Computed values

[EV93] Ba3In2Ge4 (space group C2/m): density of states N(E) averaged over approximately E_F ± 0.2 eV = 0.105 states/eV per atom